At the r2SCAN with a full core hole level, an O atom (neighbours Ga at 1.94 Å (which has 5 O), Zn at 1.99 Å (4 O), In at 2.15 Å (6 O)) in amorphous oxide with a metal composition of In:Ga:Zn = 2:3:1 (defect-free, quenched sample 5, 1 eV broadening, energy scale calibrated to ZnO's measured peak) (remark: not checked against measurements; a learned potential made the glass) shows a peak cross-section of the O K-edge absorption (1st of 3 peaks) of 0.86 Mb, a peak cross-section of the O K-edge absorption (2nd of 3 peaks) of 0.75 Mb and a peak cross-section of the O K-edge absorption (3rd of 3 peaks) of 0.75 Mb.